Calculated properties

compound & space group & case & theory & remark & result \\
\hline
Ca$_2$O$_6$SnTi & P4/mmm & - & DFT-PBEsol & doubtful & directional harmonic mean hole mass ⟨1/m$_h$*⟩⁻¹ 1.142 m₀ \\
Ta$_2$O$_5$ (tantalum pentoxide) & Pmmn & on the lattice of V2O5 & BLYP & doubtful: it relaxed to a cell whose proportions differ from the given one's by over 8% & directional harmonic mean hole mass ⟨1/m$_h$*⟩⁻¹ 2.734 m₀ \\
Co$_2$O$_7$SnW & Cm & - & PBE+U & doubtful & conduction-band effective mass 0.94 m₀ \\
Ag$_4$AsSbSr & R3m & -2.4% uniaxial strain along [0001] & PBE+D4 & - & mean atomic volume 21.5 Å3/atom \\
AgGa$_2$Li & Fm$\bar{3}$m & - & DFT-PBEsol & - & density of states within about 0.2 eV of the Fermi energy 0.291 states/eV per atom; elastic stiffness constant C$_{11}$ 66.68 GPa; elastic stiffness constant C$_{12}$ 66.93 GPa; elastic stiffness constant C$_{44}$ 41.29 GPa \\
Mo$_3$S$_8$Ti & P$\bar{6}$m2 & -3% biaxial strain in the (0001) plane & rev-vdW-DF2 & - & total energy per atom referenced to zero strain 27.68 meV per atom; direction-averaged in-plane stress σ$_{ip}$ (positive for tension) -8.499 GPa \\
Al$_5$CuNi$_2$Ru$_2$ & P2/m & - & DFT-PBEsol & - & density of states within about 0.2 eV of the Fermi energy 0.352 states/eV per atom \\
ordered Ge$_{0.5}$Si$_{0.5}$O$_2$ & C2 & +2.4% uniaxial strain along [100], other dimensions held & SevenNet-l3i5 (machine-learned potential) & - & total energy per atom referenced to zero strain 1.939 meV per atom; uniaxial stress (+ tensile, − compressive) 1.637 GPa \\
CoVAs2 & Pmn21 & - & DFT-r2SCAN & - & density of states within about 0.2 eV of the Fermi energy 0.148 states/eV per atom; spin polarization around the Fermi energy -8.67 %; maximum site-projected spin moment 1.342 Bohr magnetons \\
K2PdC2 & P-3m1 & - & DFT-PBEsol & - & elastic stiffness constant C$_{33}$ 281.8 GPa; elastic stiffness constant C$_{44}$ 5.89 GPa; Voigt-Reuss-Hill Poisson ratio ν$_{VRH}$ 0.308 \\
AgInOTe & P3m1 & - & DFT (LDA) & - & calculated E$_g$ 0.00 eV \\
CdS$_2$Se$_2$Zn$_3$ & Cmm2 & +2.4% biaxial strain in the (100) plane & DFT-PBEsol & - & conduction-band effective mass 0.11 m₀ \\